Computed values

According to r2SCAN+rVV10, La2Ti2O7 (space group P21) has a bulk modulus of 152 GPa.